formula & space group & system & functional & formation energy [eV] \\
\hline
Tl2Au4S3 & Pmmn & neutral S self-interstitial (S_i), 36-atom cell, from the pure elements & r2SCAN+D3(BJ) & 0.80 \\